Simulation summary

r2SCAN+U gives Li5Mn3F12 in #2 a mean atomic volume of 10 Å³ per atom.